Simulation summary

compound; space group; method; atomic volume [Å3/atom]
Zr2TiNiIr2Al3; Amm2, orthorhombic; r²SCAN; 16.1
magnesium palladium antimonide MgPd2Sb; P6_3/mmc, hexagonal; r²SCAN; 17.9
Ac(OH)2Cl; P2_1/m, monoclinic; r²SCAN; 14.6
Ca3Ni4B4N3; I4/mmm, tetragonal; r²SCAN; 11.1